Ta4C3 (R3m) by r²SCAN+rVV10 -> net magnetization 0.0 μ_B/atom
As2TeSe2 (P2_1/m) by optB86b-vdW -> net magnetization 0.0 μ_B/atom
KPtGe2 (Cmcm) by DFT-r2SCAN -> net magnetization 0.0 μ_B/atom
Pr3Pd4Ge4 (Immm) by DFT-r2SCAN (remark: 4f moments left out) -> net magnetization 0.0 μ_B/atom
CdAl4Sb4S (Cm) by DFT-r2SCAN -> net magnetization 0.0 μ_B/atom
HfMnAs (Pnma) by DFT-r2SCAN -> net magnetization 0.0 μ_B/atom
SrRh6Si3As (P-6m2) by DFT-r2SCAN -> net magnetization 0.0 μ_B/atom
Hf3Ta2Ge3 (P63/mcm) by DFT-PBEsol -> net magnetization 0.0 μ_B/atom